## WMo$_2$N$_3$ [Cmc2$_1$]
DFT (PBEsol) results
density of states within about 0.4 eV of the Fermi level: 0.453 states/eV per atom

## InCuO [Aem2], -1% uniaxial strain along [100]
DFT (PBEsol) results
density of states within about 0.4 eV of the Fermi level: 0.187 states/eV per atom
energy relative to the unstrained cell: 0.074 meV/atom

## TaZrSi$_2$O$_8$ [Amm2], under 1.5 GPa pressure
DFT (PBE) results
remark: doubtful
density of states within about 0.4 eV of the Fermi level: 0.269 states/eV per atom

## MnFeNi2 [Pmmm], +2% biaxial strain in the (001) plane
LDA (VWN) results
density of states within about 0.4 eV of the Fermi level: 1.061 states/eV per atom
largest spin moment on one atom: 2.698 μB

## NbWTi2O8 [Immm]
rSCAN results
density of states within about 0.4 eV of the Fermi level: 0.502 states/eV per atom

## CuIn5O8 [F-43m]
DFT (PBE) results
density of states within about 0.4 eV of the Fermi level: 0.230 states/eV per atom

## LuCu$_6$Al$_6$ [Immm], ε$_{biax}$ = -0.8% in the (001) plane
DFT (PBE) results
density of states within about 0.4 eV of the Fermi level: 0.281 states/eV per atom
energy relative to the unstrained cell: 1.536 meV/atom
mean in-plane stress, positive in tension: -1.956 GPa

## TiNbN$_2$ [Imma], fixed ZrNbN$_2$ cell
SCAN results
density of states within about 0.4 eV of the Fermi level: 0.518 states/eV per atom

## Rh5B4 [P63/mmc], at 6 GPa
LAK results
density of states within about 0.4 eV of the Fermi level: 0.298 states/eV per atom

## Ta$_2$W$_2$Ge$_3$Si$_5$ [Pm]
LAK results
density of states within about 0.4 eV of the Fermi level: 0.233 states/eV per atom

## Ru$_2$PtNiGe$_4$ [Pm], -2% strain applied along the [100] axis
AM05 results
density of states within about 0.4 eV of the Fermi level: 0.456 states/eV per atom

## NiMn [P4/mmm], fixed PtMn cell
DFT-LDA results
remark: doubtful: the run may have ended in a false, metastable or unconverged electronic or spin state
density of states within about 0.4 eV of the Fermi level: 0.995 states/eV per atom
largest spin moment on one atom: 3.242 μB

## Ta$_6$C$_5$ [C2/m], fixed Mo$_6$C$_5$ cell
r2SCAN meta-GGA results
density of states within about 0.4 eV of the Fermi level: 0.283 states/eV per atom

## NbZr3Se8 [Pmm2], on the lattice of NbMo3Se8
PBE+D3(BJ) results
density of states within about 0.4 eV of the Fermi level: 0.650 states/eV per atom

## TaNbN$_2$ [Amm2], +0.5% strain applied along the [100] axis
DFT (PBE) results
density of states within about 0.4 eV of the Fermi level: 0.183 states/eV per atom
energy relative to the unstrained cell: 0.400 meV/atom
uniaxial stress, positive in tension: 2.794 GPa

## La$_3$Pt$_2$ [R$\bar{3}$]
r2SCAN meta-GGA results
density of states within about 0.4 eV of the Fermi level: 0.911 states/eV per atom